First-principles data

| Formula | Symmetry | Case | Functional | Remark | Result |
|---|---|---|---|---|---|
| BaAuSn | P63/mmc | Bi substituting for Sn, 1 in 8 | OFR2 | doubtful: it includes the strain energy of another functional's geometry | substitutional energy -0.43 eV |
| Cu2MoCl6 | R3 | two-dimensional structure, thickness of 2 layers | MS0 | - | net magnetization 0.22 μB/atom |
| Ag2GeSTe2 | Cm | Mg substituting for Ag, 1 in 12 | DFT-LDA | doubtful: it includes the strain energy of another functional's geometry | substitutional energy -1.53 eV |
| Hf3SSe2Te3 | R3 | - | BEEF-vdW | - | DOS near EF (about ±0.2 eV) 0.155 states/eV per atom |
| Ti4AlAsN2 | P-6m2 | neutral vacancy on the N sublattice (V_{N}), 32-atom supercell | r²SCAN | - | DOS near EF (about ±0.4 eV) 0.512 states/eV per atom |
| YbPdZn | Pnma | (001) surface, 11.7 Å film | PET-OMat-S (machine-learned potential) | - | γ_surf 1.21 J/m² |
| Cs2KCr3Te6 | C2/m | - | r2SCAN+rVV10 | - | net magnetization 0.75 μB/atom |
| YCo2BGe | - | thin (100)-oriented layer, film thickness ~7 Å, plane indexed on the ordered lattice, Ni replacing the outermost Co atoms | GGA-PBEsol | - | work function Φ 3.72 eV |